Computed values

Sn₂ZnO₃, neutral antisite tin on the zinc sublattice in a sheet, cell size N_atoms = 36 by r²SCAN (remark: doubtful: it relaxed to a cell whose proportions differ from the given one's by over 8%) => E_vac − E_CBM 2.76 eV